Within r²SCAN, orthorhombic YSc4Zr (space group Amm2) is found to have a relative change in magnetic moment per unit volumetric strain, (dM/M)/(dV/V) of 0.70 and a bulk modulus B of 57.3 GPa. tetragonal Sr5Ga2As (space group I4/mcm) was studied in r²SCAN, where its relative change in magnetic moment per unit volumetric strain, (dM/M)/(dV/V) equals -0.14 and its bulk modulus B equals 29.2 GPa. Within r²SCAN, orthorhombic V5Rh6Ge (space group Immm) is found to have a relative change in magnetic moment per unit volumetric strain, (dM/M)/(dV/V) of 3.17 and a bulk modulus B of 224 GPa. tetragonal Y2Co3AlGe4 (space group P-4m2) was studied in r²SCAN, where its relative change in magnetic moment per unit volumetric strain, (dM/M)/(dV/V) equals 3.00 and its bulk modulus B equals 119 GPa. Within r²SCAN, tetragonal TiCo2Ir (space group P4/mmm) is found to have a relative change in magnetic moment per unit volumetric strain, (dM/M)/(dV/V) of 1.17 and a bulk modulus B of 212 GPa. Within r²SCAN, MnPd4Al3 (space group R-3m) is found to have a relative change in magnetic moment per unit volumetric strain, (dM/M)/(dV/V) of 0.27 and a bulk modulus B of 160 GPa. Within r2SCAN+rVV10, orthorhombic Sr2MnAlSe5 (space group Cmc21) is found to have a relative change in magnetic moment per unit volumetric strain, (dM/M)/(dV/V) of 0.31 and a bulk modulus B of 45.7 GPa. Within r²SCAN, tetragonal Zr10VBi5 (space group I422) is found to have a relative change in magnetic moment per unit volumetric strain, (dM/M)/(dV/V) of 2.26 and a bulk modulus B of 104 GPa. tetragonal V5W2Cr (space group I4/mmm) was studied in r²SCAN, where its relative change in magnetic moment per unit volumetric strain, (dM/M)/(dV/V) equals 6.62 and its bulk modulus B equals 210 GPa. Within r²SCAN, Ca5Al2Sb (space group I4/mcm) is found to have a relative change in magnetic moment per unit volumetric strain, (dM/M)/(dV/V) of -0.04 and a bulk modulus B of 32.1 GPa. tetragonal La5Ge2Bi (space group I4/mcm) was studied in r²SCAN, where its relative change in magnetic moment per unit volumetric strain, (dM/M)/(dV/V) equals 1.20 and its bulk modulus B equals 47.2 GPa. hexagonal Sc5Te3 (space group P63/mcm) was studied in r²SCAN, where its relative change in magnetic moment per unit volumetric strain, (dM/M)/(dV/V) equals 1.51 and its bulk modulus B equals 74.4 GPa.